Calculated properties

rutile GeO2 (P42/mnm) with Ta on 6.25% of the Ge sites (2.2×10²¹ cm⁻³), periodic array of neutral dopants, at the undoped r2SCAN lattice, no spin-orbit coupling by HSE06 on r2SCAN geometries (remark: not checked against measurements) => mean energy of the second-lowest minority-spin Ta d level in the conduction band relative to the VBM 6.90 eV, E_min − E_VBM of the second-lowest minority-spin Ta d level in the conduction band 6.84 eV, E_max of the second-lowest minority-spin Ta d level in the CB, referenced to the valence band maximum 6.96 eV, occupied fraction of the second-lowest minority-spin Ta d-like level in the CB 0.0 %, fraction on Ta of the second-lowest minority-spin Ta d level in the conduction band 70 %